{"formula": "V_O near the a-Al2O3/β-Ga2O3(-201) interface", "case": "3-coordinated site (all Al) in amorphous Al2O3, 2.6 Å away from interface 2", "xc": "HSE", "remark": "one site in one model", "net spin magnetic moment in charge state +1 [μB]": 1, "d_min(Al–Al) across the vacancy, q = +1 [angstrom]": 2.85, "largest atomic Hirshfeld spin population, on Al, charge state +1 [μB]": 0.27}
{"formula": "one NO molecule on free-standing monolayer h-BN with a triangular nine-atom hole (six B and three N) whose 9 rim atoms each carry one H", "case": "in its physisorption well on the way out", "xc": "rev-vdW-DF2 on r2SCAN+rVV10 geometries", "M_tot (spin) [μB]": 1}
{"formula": "a Si vacancy near the interface of SiO2 on Si(001) (model 3)", "case": "2.0 Å into the Si from interface 2, at a site bonded to 4 Si", "xc": "HSE", "remark": "one site in one model", "net spin magnetic moment in charge state +2 [μB]": 0.00, "d_min(Si–Si) across the vacancy, q = +2 [angstrom]": 3.04}
{"formula": "oxygen-vacancy–sulfur complex near the interface of an amorphous Al2O3 film on amorphous InGaZn4O7", "case": "z = 0.1 Å into amorphous Al2O3, with z = 0 at interface 1", "xc": "HSE", "remark": "one site in one model; the defect moves or rebonds away from this site; its depth differs with its charge", "net spin magnetic moment in charge state +2 [μB]": 0.00, "nearest-neighbour distance of the S atom (S–O), q = +2 [angstrom]": 1.649, "q_IAO(S), charge state +2 [e]": -0.05}
{"formula": "interstitial H near the interface of Al2O3 on As-terminated In0.5Ga0.5As(001)", "case": "within the In0.5Ga0.5As layer, 1.2 Å from In0.5Ga0.5As–Al2O3 interface 2 at that layer's lower (001) face, As termination, bonding to 1 As at net charge +1 and 1 As at -1", "xc": "HSE", "remark": "one site in one model", "net spin magnetic moment in charge state -1 [μB]": 0.00, "nearest-neighbour distance of the H atom (H–As), q = -1 [angstrom]": 1.528, "q_IAO(H), charge state -1 [e]": 0.01}
{"formula": "additional magnesium atom in an amorphous Si-rich SiN:H matrix with 13 atomic percent hydrogen", "case": "charge state q = +2, lowest-energy site per supercell, averaged over supercells", "xc": "r²SCAN", "remark": "the glass is a bond-switching model", "total spin moment of the cell [μB]": 0}
{"formula": "an O vacancy with added N near the interface of amorphous HfO2 on amorphous In3GaZn2O8", "case": "0.1 Å into the amorphous HfO2 from interface 1", "xc": "HSE", "remark": "one site in one model", "net spin magnetic moment in charge state 0 [μB]": 1, "nearest-neighbour distance of the N atom (N–Zn), q = 0 [angstrom]": 1.933, "q_IAO(N), charge state 0 [e]": -0.87, "largest atomic Hirshfeld spin population, on N, charge state 0 [μB]": 0.71}
{"formula": "one C atom replacing Si in the vicinity of the SiO2/4H-SiC(1-100) interface", "case": "in 4H-SiC, 2.0 Å from interface 1, site coordinated by 4 C", "xc": "HSE", "remark": "one site in one model", "net spin magnetic moment in charge state -2 [μB]": 0.00, "shortest bond length of the C atom, to C, charge state -2 [angstrom]": 1.587, "q_IAO(C), charge state -2 [e]": -0.26}